First-principles data

r²SCAN predicts that ordered CdS0.5Se0.5 (R-3m, No. 166) (+1.5% [1-100]/[11-20] shear strain) has a strain energy of 0.591 meV/atom and a τ_shear of 0.534 GPa. SG4 gives Pb4Sn3S6Se (Cm) (+1% uniaxial strain along [010]) a strain energy of 0.436 meV/atom and a uniaxial stress (tension positive) of 0.582 GPa. SevenNet-0 (machine-learned potential) predicts that ZrTi3Ge2 (Fmm2) (+1.6% uniaxial strain along [100]) has a strain energy of 1.432 meV/atom and a uniaxial stress (tension positive) of 1.583 GPa. r²SCAN predicts that PdSn4 (Ccce) (+2% uniaxial strain along [100]) has a strain energy of 2.640 meV/atom and a uniaxial stress (tension positive) of 1.533 GPa. r²SCAN+D3(BJ) gives C3H9ClSi (P2_1/m, No. 11) (+3.6% [001]/[010] shear strain) a strain energy of 0.138 meV/atom and a τ_shear of 0.124 GPa. PET-MAD-S 1.6 (machine-learned potential) predicts that LaYSbBi (R3m, No. 160) (ε_[11-20] = +1%, uniaxial) has a strain energy of 0.476 meV/atom and a uniaxial stress (tension positive) of 0.492 GPa. rVV10 predicts that Fe7Ni2 (P-3m1, No. 164) (under biaxial strain of +3.6% in the (0001) plane, other dimensions fixed) has a strain energy of 38.07 meV/atom and an avg. in-plane stress (+ = tension) of 13.18 GPa. PET-OMAD-S (machine-learned potential) predicts that Mo6Al7 (R-3m, No. 166) (ε_[0001] = +1%, uniaxial) has a strain energy of 1.312 meV/atom and a uniaxial stress (tension positive) of 2.929 GPa. PET-OMAD-S (machine-learned potential) predicts that ordered PbSe0.5S0.5 (P4/mmm, No. 123) (+3% [001]/[110] shear strain) has a strain energy of 0.866 meV/atom and a τ_shear of 0.343 GPa. optPBE-vdW predicts that SrCu2Se4 (I4_1/a, No. 88) (+2.4% biaxial strain parallel to (001)) has a strain energy of 3.895 meV/atom and an avg. in-plane stress (+ = tension) of 0.844 GPa. Stillinger-Weber (force field) gives ordered Cd0.6Zn0.4Se0.6Te0.4 (Cm, No. 8) (ε_[100] = -0.75%, uniaxial) a strain energy of 0.379 meV/atom and a uniaxial stress (tension positive) of -0.580 GPa. GGA-PBEsol predicts that Sc2VAsO8 (Amm2, No. 38) (under biaxial strain of +2.25% in the (001) plane, other dimensions fixed) (remark: doubtful: two programs disagree under PBEsol) has a strain energy of 8.516 meV/atom. PET-OMAD-S (machine-learned potential) predicts that KSrCO3F (P-6m2) (-3% biaxial strain in the (0001) plane) has a strain energy of 11.72 meV/atom and an avg. in-plane stress (+ = tension) of -4.248 GPa. rev-vdW-DF2 predicts that titanium(III) oxide chloride (Pmmn, No. 59) (ε_[010] = -2.25%, uniaxial) has a strain energy of 7.526 meV/atom and a uniaxial stress (tension positive) of -6.229 GPa. PET-MAD-S 1.6 (machine-learned potential) gives ScZrP2 (R-3m, No. 166) (under uniaxial strain of +2.4% in the [0001] direction, other dimensions fixed) a strain energy of 5.191 meV/atom and a uniaxial stress (tension positive) of 3.705 GPa. r²SCAN gives Pb2CdSn2S5 (R-3m, No. 166) (under biaxial strain of +1% in the (0001) plane, other dimensions fixed) a strain energy of 1.918 meV/atom and an avg. in-plane stress (+ = tension) of 1.353 GPa. MACE-MPA-0 (machine-learned potential) gives Pt2AgNiSi4 (Pm, No. 6) (under biaxial strain of +3% in the (001) plane, other dimensions fixed) a strain energy of 22.08 meV/atom and an avg. in-plane stress (+ = tension) of 7.216 GPa. r²SCAN+rVV10 gives tetragonal lead monoxide (ε_[110] = -2%, uniaxial) a strain energy of 3.158 meV/atom and a uniaxial stress (tension positive) of -2.559 GPa. PET-OMat-S (machine-learned potential) gives RuTi2O6 (P312, No. 149) (under biaxial strain of +1.5% in the (0001) plane, other dimensions fixed) a strain energy of 7.177 meV/atom and an avg. in-plane stress (+ = tension) of 7.039 GPa. WC predicts that a sheet of SnSe (+6% biaxial strain in its plane) has a strain energy of 50.99 meV/atom and a mean normal membrane stress (tension positive) of 2.460 N/m. CHGNet 0.3.0 (machine-learned potential) gives hanawaltite (Hg7O3Cl2) (-1% biaxial strain parallel to (001)) a strain energy of -0.293 meV/atom and an avg. in-plane stress (+ = tension) of -0.128 GPa. PET-OMat-S (machine-learned potential) gives Tl2AsBi (I-42d) (-2.4% biaxial strain in the (110) plane) a strain energy of 7.832 meV/atom and an avg. in-plane stress (+ = tension) of -1.411 GPa. r²SCAN+SOC gives Cs2UO2Cl4 (C2/m) (+1.5% biaxial strain in the (010) plane) a strain energy of 1.077 meV/atom and an avg. in-plane stress (+ = tension) of 0.383 GPa. PET-OMat-S (machine-learned potential) gives hexagonal yttrium disilicide (+3.38% [1-100]/[11-20] shear strain) a strain energy of 0.084 meV/atom and a τ_shear of 0.041 GPa.